When BiSbF [C2/m] is calculated with r²SCAN+rVV10, the formation energy per atom is -1.16 eV/atom.